Calculated properties

We ran r2SCAN+rVV10 on RaBaSiSeS3 [Pnma] and found that its volumetric mass density is 4.76 g/cc, its energy relative to the most stable decomposition products is 7 meV atom⁻¹ and its atomization energy per atom is 4.80 eV atom⁻¹.
We ran DD-r2SCANH on α-LiNH2 [I-4] and found that its calculated bandgap is 6.95 eV.
When CsFeSiO4 [F-43m] is calculated with r2SCAN+U, the calculated E_g^dir is 3.37 eV.
When Ra2AcSbO6 [R-3] is calculated with HSE, the calculated bandgap is 5.11 eV.
When Lu2Hf5O13 [P1] is calculated with GGA-PBE, the net magnetization is 0.00 μB per atom.
We ran evGW0 from r2SCAN on chalcopyrite BeSiAs2 [I-42d] and found that its smallest direct gap from eigenvalue self-consistent GW0 is 2.01 eV.
We ran r²SCAN on KCrIr3P4 [P2] and found that its volumetric mass density is 6.34 g/cc, its energy relative to the most stable decomposition products is 181 meV atom⁻¹ and its atomization energy per atom is 4.89 eV atom⁻¹.
When Nd2CuZn [Pm-3m] is calculated with r²SCAN (remark: 4f levels left out), the calculated bandgap is 0.00 eV.
When calciborite (CaB2O4) [Pccn] is calculated with a fit to the RPA's screening (on r2SCAN's bands), the range-separation parameter μ is 1.44 Å⁻¹.
When Rb2MnCl5 [P4/mmm] (bands: r2scan, kelvin: 600) is calculated with r2SCAN+DMFT on the frontier bands at 600 K, paramagnetic, the PM-phase bandgap E_g with the frontier bands treated in DMFT is 2.1 eV, the long-lived local moment along one axis from paramagnetic DMFT on the frontier bands is 3.9 Bohr magnetons and the z component of the instantaneous local moment in frontier-band DMFT is 3.88 Bohr magnetons.
We ran r²SCAN on LaEuO3 [P3m1] (remark: the magnetic order is undecided) and found that its net magnetization is 1.20 μB per atom.
When CaHf2N2Se2 [R-3m] is calculated with GGA-PBE, the volumetric mass density is 7.82 g/cc and the atomization energy per atom is 6.00 eV atom⁻¹.
We ran r²SCAN on WCoSi [P4_122] (treated as non-magnetic) and found that its modulus of rigidity is 150 GPa and its Young's modulus of elasticity is 386 GPa.
Measurements on FeO (Fm-3m) find a density of 5.8 g/cm³ (293 K). When FeO [I4/mmm] is calculated with r2SCAN+U, the volumetric mass density is 5.75 g/cc and the energy relative to the most stable decomposition products is 28 meV atom⁻¹.
We ran r2SCAN+rVV10 on LiAl(OH)4 [Pm] and found that its calculated E_g^dir is 4.95 eV.
We ran GGA-PBE on Na2H(OH) [P4_2/m] and found that its calculated bandgap is 3.99 eV.